compound, symmetry, theory, result
Mg2SnGeP4, No. 82, DFT (r2SCAN), elastic stiffness C11 99.1 GPa; elastic stiffness C12 49.7 GPa; elastic stiffness C13 54.8 GPa; elastic stiffness C33 87.1 GPa; elastic stiffness C44 45.4 GPa; elastic stiffness C66 39.5 GPa
NaAlP2S6, Fdd2, DFT (r2SCAN), elastic stiffness C44 21.3 GPa; elastic stiffness C55 7.0 GPa; elastic stiffness C66 17.6 GPa
CoGaAlO4, No. 76, r²SCAN+U and HSE06, elastic stiffness C16 -0.4 GPa
sulvanite-type Cu3VTe4, -, r²SCAN+rVV10 and r²SCAN, elastic stiffness C11 65.1 GPa; elastic stiffness C12 23.0 GPa; elastic stiffness C44 22.9 GPa
AgAlTeSe, No. 9, r²SCAN+rVV10 and r²SCAN, elastic stiffness C46 -1.5 GPa
Pb3Zr2TiO9, No. 8, DFT (r2SCAN), elastic stiffness C46 12.9 GPa
half-Heusler TiNiSn, -, DFT (r2SCAN), elastic stiffness C11 247 GPa; elastic stiffness C12 82.7 GPa; elastic stiffness C44 73.1 GPa
BaCuAsS4, I-4, r²SCAN+rVV10 and r²SCAN, elastic stiffness C16 0.3 GPa
Ag2Al2Te3Se, C2, r²SCAN+rVV10 and r²SCAN, elastic stiffness C46 -0.9 GPa
Ba2Lu2O5, No. 46, DFT (r2SCAN), elastic stiffness C11 148 GPa; elastic stiffness C12 78.6 GPa; elastic stiffness C13 65.2 GPa; elastic stiffness C22 167 GPa; elastic stiffness C23 60.0 GPa; elastic stiffness C33 162 GPa
TeSe3O9, No. 9, DFT (r2SCAN), elastic stiffness C44 27.3 GPa; elastic stiffness C55 25.9 GPa; elastic stiffness C66 22.3 GPa; elastic stiffness C15 3.2 GPa; elastic stiffness C25 11.1 GPa; elastic stiffness C35 -6.8 GPa
SrCaTi2O6, No. 26, DFT (r2SCAN), elastic stiffness C44 57.5 GPa; elastic stiffness C55 109 GPa; elastic stiffness C66 112 GPa
Sr2YCu2MnO7, Ima2, r²SCAN+U and PBEsol+U, elastic stiffness C11 197 GPa; elastic stiffness C12 69.0 GPa; elastic stiffness C13 65.5 GPa; elastic stiffness C22 251 GPa; elastic stiffness C23 92.5 GPa; elastic stiffness C33 258 GPa
C4H2N5O6Rb, No. 7, r²SCAN+rVV10 and r²SCAN, elastic stiffness C11 27.5 GPa; elastic stiffness C12 22.5 GPa; elastic stiffness C13 14.3 GPa; elastic stiffness C22 34.8 GPa; elastic stiffness C23 18.1 GPa; elastic stiffness C33 51.3 GPa
Ca(VO)2(PO4)2, No. 43, r²SCAN+U and HSE06, elastic stiffness C11 163 GPa; elastic stiffness C12 69.0 GPa; elastic stiffness C13 98.6 GPa; elastic stiffness C22 223 GPa; elastic stiffness C23 80.6 GPa; elastic stiffness C33 259 GPa
Mg2Sn3O8, No. 186, DFT (r2SCAN), elastic stiffness C11 299 GPa; elastic stiffness C12 118 GPa; elastic stiffness C13 77.9 GPa; elastic stiffness C33 143 GPa; elastic stiffness C44 44.5 GPa
Cu2ZnGeTeS3, No. 8, DFT (r2SCAN), elastic stiffness C11 132 GPa; elastic stiffness C12 33.6 GPa; elastic stiffness C13 59.5 GPa; elastic stiffness C22 118 GPa; elastic stiffness C23 60.4 GPa; elastic stiffness C33 102 GPa
half-Heusler HfPdSn, No. 216, DFT (r2SCAN), elastic stiffness C11 205 GPa; elastic stiffness C12 101 GPa; elastic stiffness C44 74.9 GPa
Li4Al3Ge3O12Cl sodalite, -, DFT (r2SCAN), elastic stiffness C11 80.9 GPa; elastic stiffness C12 42.1 GPa; elastic stiffness C44 40.4 GPa
Rb2Be2Si2O7, No. 34, DFT (r2SCAN), elastic stiffness C44 8.0 GPa; elastic stiffness C55 63.9 GPa; elastic stiffness C66 8.3 GPa
Cd3Te2Se, No. 9, r²SCAN+rVV10 and r²SCAN, elastic stiffness C44 12.0 GPa; elastic stiffness C55 11.9 GPa; elastic stiffness C66 16.1 GPa; elastic stiffness C15 5.8 GPa; elastic stiffness C25 -5.7 GPa; elastic stiffness C35 -0.1 GPa
TaMoO4, No. 109, r²SCAN+U and HSE06, elastic stiffness C11 589 GPa; elastic stiffness C12 43.6 GPa; elastic stiffness C13 186 GPa; elastic stiffness C33 265 GPa; elastic stiffness C44 92.0 GPa; elastic stiffness C66 39.9 GPa
SrZrSi3O9, P-6c2, DFT (r2SCAN), elastic stiffness C11 171 GPa; elastic stiffness C12 66.9 GPa; elastic stiffness C13 83.8 GPa; elastic stiffness C33 206 GPa; elastic stiffness C44 51.1 GPa
GaAlP2, I-42d, DFT (r2SCAN), elastic stiffness C11 140 GPa; elastic stiffness C12 64.3 GPa; elastic stiffness C13 64.4 GPa; elastic stiffness C33 140 GPa; elastic stiffness C44 69.6 GPa; elastic stiffness C66 69.3 GPa